r2SCAN run on CdSe (cadmium selenide) (F-43m), cleavage fracture on (110) planes (remark: this method missed its lab check; leaves out plastic flow and lattice trapping) finished: Griffith K_Ic for the least tough crack-front direction = 0.178 MPa m^0.5, maximum Griffith mode-I fracture toughness over crack-front directions = 0.197 MPa m^0.5
r2SCAN run on Ir3Ta (Pm-3m), cleavage on the (100) plane, L12 structure (remark: this method missed its lab check; leaves out plastic flow and lattice trapping) finished: Griffith K_Ic for the least tough crack-front direction = 2.02 MPa m^0.5, maximum Griffith mode-I fracture toughness over crack-front directions = 2.04 MPa m^0.5
r2SCAN run on TiSi (Pnma), cleavage on the (010) plane, FeB-type structure, axes b < c < a (remark: this method missed its lab check; leaves out plastic flow and lattice trapping) finished: Griffith K_Ic for the least tough crack-front direction = 1.03 MPa m^0.5, maximum Griffith mode-I fracture toughness over crack-front directions = 1.06 MPa m^0.5
r2SCAN run on Ti (titanium) (P6₃/mmc), cleavage fracture on (10-11) planes (remark: this method missed its lab check; in r2SCAN the structure is unstable, or nearly so, even before it's strained; r2SCAN probably overstates the clean faces' magnetism; leaves out plastic flow and lattice trapping) finished: Griffith K_Ic for the least tough crack-front direction = 0.77 MPa m^0.5, maximum Griffith mode-I fracture toughness over crack-front directions = 0.78 MPa m^0.5